formula; symmetry; case; method; remark; result
MgSrSi4; #191; -; HSE06; -; calculated band gap 0.00 eV
LuAuAl; P31m; -; BEEF-vdW; -; density of states within about 0.4 eV of the Fermi level 0.489 states/eV per atom
PbFCl-type europium oxychloride; #129; fluorine atom occupying an oxygen lattice site, 1 in 8; PBEsol; -; "density of states within about 0.4 eV of the Fermi level 1.946 states/eV per atom; spin polarisation near the Fermi level 100 %; net spin moment of the cell 49 μB; largest spin moment on one atom 6.152 μB"
SnPdS; #198; neutral vacant sulfur site, 24-atom cell, from the pure elements; MACE-MPA-0+D3(BJ) (machine-learned potential); -; formation energy 2.19 eV
Zn3Mg2S3Te2; #160; -; PET-OMAD-S (machine-learned potential); -; bulk modulus 54 GPa
tetragonal palladium(II) fluoride (001) surface; -; 6.9 Å film; WC; -; density of states within about 0.2 eV of the Fermi level 0.879 states/eV per atom
CuLa2Si (11-20) surface; #160; 4.2 Å film; HISS; doubtful: it includes the strain energy of another functional's geometry; surface energy 0.93 J/m²
Co2SrN2; #140; -; WC; -; formation energy -0.60 eV per atom
Au8Cr (110) surface; #139; 12.2 Å film; r²SCAN+rVV10; -; "density of states within about 0.2 eV of the Fermi level 0.319 states/eV per atom; spin polarisation near the Fermi level 14.84 %; largest spin moment on one atom 3.938 μB"
LaCuAuGe2; I-4m2; -; HSE06; -; calculated band gap 0.00 eV
AgCuNaPS4; #82; -; HSE06; -; calculated band gap 2.96 eV
NbNiAl2; P4/mmm; -; r2SCAN; -; "lattice constant a 2.858 Å; lattice constant c 6.926 Å"
Sn3TiSAsSe6; #8; far pair; r²SCAN+D3(BJ); doubtful: it includes the strain energy of another functional's geometry; interaction energy of the pair (negative for attraction) 0.062 eV
Mg3Zn4Se7; R3m; As substituting for Se (site 7 of 7), 1 in 21; optB88-vdW; doubtful: the moment doesn't fit the electron count, so bands are partly filled on this k-mesh; "net spin moment of the cell 0.842 μB; largest spin moment on one atom 0.477 μB"
Sn2ZrHfS8; -; (100) film, about 12 Å thick, with Te for the outermost S; HSE06; -; electron affinity 5.08 eV
cadmium telluride (CdTe); #136; (001)-oriented surface, 11.5 Å film; vdW-DF-cx; doubtful: it includes the strain energy of another functional's geometry; surface energy 0.34 J/m²